compound	space group	case	method	remark	result
the reactant complex of the gas-phase protolysis WO2Cl2 + (CH3)2NNH2 → WO2(CH3N(CH3)NH)Cl + HCl	-	singlet	PW6B95-D3(BJ)//ωB97X-D3(BJ)	not checked against measurements	H − H(separated reactants) at 298 K -96.2 kJ mol⁻¹
gas-phase protolysis Rh(CH2CHCHCH2)Cp + CH3CH2OH → Rh(CH2CHCHCH2)(CH3CH2O) + CpH	-	-	transition-state theory with Eckart tunneling on r2SCAN-D4//ωB97X-D3(BJ)	the same calculation in ωB97M-V missed its lab check on rates	log10(k∞/cm³ molecule⁻¹ s⁻¹) at 100 °C -30.9; log10(k∞/cm³ molecule⁻¹ s⁻¹) at 200 °C -26.8; log10(k∞/cm³ molecule⁻¹ s⁻¹) at 300 °C -24.6; log10(k∞/cm³ molecule⁻¹ s⁻¹) at 400 °C -23.1
corundum (Al2O3)	-	C_O–C_O center, minimum-energy configuration at every charge state	HSE06	the supercell may bias an open shell's anisotropy; not checked against measurements	slope of the defect formation energy versus biaxial strain in the (001) plane (tensile positive) for charge state 0 -299 meV/%; strain sensitivity of the defect formation energy under [100] uniaxial tensile stress, signed minimum over orientations (q = 0) -136 meV/%; highest slope of formation energy vs. tensile strain among defect orientations, uniaxial stress along [100], charge 0 -65 meV/%
gaseous PO2Cl	-	name: chlorodioxophosphorus	G0W0@ωB97X-D3(BJ)//ωB97X-D3(BJ)	-	BE of occupied level 1 (levels counted from the highest, degeneracies grouped) 12.5 eV; BE of occupied level 2 (levels counted from the highest, degeneracies grouped) 13.2 eV; BE of occupied level 3 (levels counted from the highest, degeneracies grouped) 13.6 eV; BE of occupied level 4 (levels counted from the highest, degeneracies grouped) 13.7 eV; BE of occupied level 5 (levels counted from the highest, degeneracies grouped) 14.3 eV; BE of occupied level 6 (levels counted from the highest, degeneracies grouped) 15.8 eV
P42/nmc tetragonal Hf0.5Zr0.5O2:(Sc,H), Sc on 6.25% of cation sites, H on 3.12% of anion sites	-	fully relaxed Hf15Zr15Sc2O62H2 supercell, one special quasi-random structure	r2SCAN+rVV10	not checked against measurements	shortest edge length of the pseudo-cubic unit cell 5.058 Å; intermediate pseudocubic lattice parameter 5.058 Å; longest pseudocubic lattice constant 5.176 Å
theta-TaN	P-6m2	W_Ta–V_Ta center, at the lowest point of the migration energy curve	PBEsol	a rival form or path lies close; not checked against measurements	lowest eigenvalue of the elastic dipole tensor (positive for lattice expansion) -24.2 eV; P2, elastic dipole tensor eigenvalue with P1 ≤ P2 ≤ P3 (positive for expansion) -7.1 eV; largest principal value of the elastic dipole tensor (positive for lattice expansion) -6.9 eV
As2Se3 with an amorphous structure	-	reaction As-Se + H2 → As-H + H-Se of one molecule with one As-Se bond, in the product, at one 2.52 Å As–Se bond picked for a low product, with the attacked As bonded to 3 Se, and the leaving Se to 2 As at 87° to the bond	r2SCAN+rVV10	a learned potential made the glass	Bader charge on the attacked As atom 0.56 e; net atomic charge of the leaving Se from Bader analysis -0.18 e; partial charge (Bader) on the attacking H of the molecule -0.20 e; partial charge (Bader) on the transferred H -0.01 e
boundary diffusion of the substitutional-S/Al-site-vacancy pair along the Σ3 (112) symmetric tilt boundary with [1-10] tilt axis in CsCl-type RuAl	-	-	RPBE	not checked against measurements; the defect's lowest form includes an antisite, and might come apart; a lower path may exist	migration energy barrier in the [1-10] direction 2.29 eV; migration energy barrier in the [11-1] direction 3.23 eV
baddeleyite (ZrO2)	-	Ir_Zr defect, charge +2, spin 3/2, about C1 symmetry, nucleus: Zr with 7 O at 2.04 to 2.25 Å, 3.23 Å from the atom with the most spin	HSE06	hardly checked against measurements for such a metal; the isotropic part is numerically unsure by about 3 MHz; the isotropic part lacks core polarization	a_iso(⁹¹Zr) -5.70 MHz
bare monoclinic HfO2(-111)	-	Si atom (in C4H12NSi; bonded to 2 H and N, and to O of the surface) of the adsorbed product of the step SiH2(NEt2)2 → SiH2(NEt2)* + NEt2*, coverage 0.76 per nm²	HSE06 ΔSCF on r2SCAN+rVV10 geometries	its lab check passed, but had no case like this; the product may have lower forms	Si 2p3/2 binding energy (referenced to the vacuum level of the adsorbate-free surface, calibrated to one measured line) 106.91 eV
GaAs	-	Co_i defect, charge +1, spin 1, about Td symmetry, nucleus: As with 4 Ga at 2.41 to 2.46 Å, 4.98 Å from the atom with the most spin, mean of 4 alike	PBEsol on HSE06 geometries	the isotropic part lacks core polarization; in a test radical the isotropic part was over 25% off the all-electron value	A_iso(⁷⁵As) -2.83 MHz; ⁷⁵As anisotropic hyperfine constant b (A∥ = a + 2b) -0.01 MHz
cubic AlP	F-43m	interstitial zinc at the 30° Shockley partial with an aluminum core, Burgers vector 1/6⟨112⟩, line along ⟨110⟩, glide plane (111), core structure: glide set, with its core atoms paired along the line, one defect per 15.5 Å of line	r2SCAN	not checked against measurements	+2/0 charge-state transition energy in the bulk crystal, away from the dislocation, referenced to the bulk valence band edge 1.44 eV
clean (111) surface of copper	-	C atom (bonded to O and Ru, and to Cu of the surface; one of 2 alike) of intact adsorbed RuCpEt(CO)2, coverage 1.14 × 10¹⁴ cm⁻²	r2SCAN ΔSCF on r2SCAN+rVV10 geometries	its lab check passed, but had no case like this	EB(C 1s) (EF = 0, calibrated to one experimental line) 285.94 eV
amorphous GaZnO_x (Ga/Zn = 1/1)	-	O atom (neighbours Ga at 1.81 Å (which has 4 O), Zn at 1.91 Å (4 O), Zn at 1.96 Å (4 O); 2.28 Å from the defect) at an O vacancy (charge +2; the missing O was bonded to 2 Ga and 1 Zn; nearest metals Ga at 2.0 Å, Ga at 2.1 Å, Zn at 2.1 Å, Ga at 2.2 Å and Ga at 3.2 Å)	HSE06 ΔSCF on r2SCAN geometries	not checked against measurements; a learned potential made the glass; includes a lasting rearrangement of the glass; without the cell's charged background, about 0.2 eV higher per unit of positive charge	EB(O 1s) − ⟨EB(O 1s, defect-free film)⟩ -0.38 eV
reaction Ru(C6H6)(chd)* → Ru(cyclo[CCHCHCHCHCH])(chd)* + H* on Ru(10-15) precovered with 1.2 chd per nm²	-	1.69 nm² cell, chd: 1,3-cyclohexadiene	rev-vdW-DF2	-	TS C···H distance (bond cleavage) 1.66 Å; imaginary frequency of the transition state (magnitude, rigid slab) 594 cm^-1; Bader charge on the adsorbate in the transition state (net) -0.83 e; ZPVE correction to the forward barrier height -0.19 eV
gas-phase dissociative ionization e⁻ + Ti(NMe2)2(OH)2 → Ti(NMe2)(OH)2 + NMe2⁺ (rearranged) + 2 e⁻	-	-	r2SCAN-D4//ωB97X-D3(BJ)	not checked against measurements	minimum energy thermochemically required for the reaction at 0 K 9.08 eV